Crystal & Symmetry & Case & Method & Rigidity modulus [GPa] & Young's modulus (Y) [GPa] \\
\hline
LaMg2Pd & Cmcm & - & PBE & 24.5 & 64 \\
ErFe4P2 & P42/mnm, tetragonal & no spin & r2SCAN & 120 & 305 \\
BiGaO3 & R3c & - & r2SCAN & 39 & 105 \\
Ba2MgZnGe2 & P-4m2 & - & r2SCAN & 24 & 59 \\